First-principles data

TlIrTeO6 (Imma, no. 74) by DFT-HSE06 -> calculated Eg^dir 1.34 eV
SbAsO4 (P21/m) by r2SCAN+rVV10 -> Vzz at the Sb nucleus -34.8 ×10²¹ V/m², η of the EFG at Sb 0.01, magnitude of CQ(Sb) 457 MHz, highest NQR transition frequency for Sb 137 MHz, Vzz at the As nucleus 5.78 ×10²¹ V/m², η of the EFG at As 0.36
Na5CuF8 (Cmmm, no. 65) by DFT-r2SCAN -> Vzz at the Cu nucleus 2.49 ×10²¹ V/m², η of the EFG at Cu 0.13, magnitude of CQ(Cu) 13.3 MHz, highest NQR transition frequency for Cu 6.65 MHz
Mg30MnNbO32 (P4/mmm, no. 123) by r2SCAN+U -> average electron effective mass 0.37 m_e
YCoGe2 (Immm, no. 71) by DFT-r2SCAN -> Y 4d projected DOS at the Fermi level (states/eV per Y atom) 0.32, Co 3d projected DOS at the Fermi level (states/eV per Co atom) 0.62, Ge 4s projected DOS at the Fermi level (states/eV per Ge atom) 0.021, Ge 4p projected DOS at the Fermi level (states/eV per Ge atom) 0.15
Sr4FeIrO8 (Cmmm, no. 65) by r2SCAN+U -> net magnetization 0.50 μ_B/atom
TiCoNiRh (Pmmm, no. 47) by DFT-r2SCAN -> g(EF) 0.50 per eV per atom
Ba3Ag4Au2 (C2/m, no. 12) by DFT-r2SCAN -> real relative permittivity (n² − k²) at 633 nm -6.1, ε2 at 633 nm 13
Ba2AtBrF2 (P4mm, no. 99) by r2SCAN+rVV10 -> ⟨V_Bader⟩(Ba) 25.3 Å³, ⟨V_Bader⟩(At) 50.9 Å³, ⟨V_Bader⟩(Br) 38.3 Å³, ⟨V_Bader⟩(F) 14.5 Å³
MgZnGeO4 (P4_122, no. 91) by DFT-HSE06 -> calculated bandgap 4.17 eV
LaPdP (I4_1md, no. 109) by DFT-r2SCAN -> interband ε2 at 0.5 eV 8.1, interband ε2 at 0.75 eV 8.1, interband ε2 at 1 eV 10, interband ε2 at 1.25 eV 20, interband ε2 at 1.5 eV 24, interband ε2 at 2 eV 14
Hf2ON2 (P1) by DFT-r2SCAN -> elastic tensor component C45 8.5 GPa, elastic tensor component C46 0.8 GPa, elastic tensor component C56 -0.2 GPa